At the BEEF-vdW level, SnSi4Ge2C in Cm shows an excess enthalpy over a mechanical mixture of Cm SnSi6C and Cm SnGe6C of 19.04 meV atom⁻¹.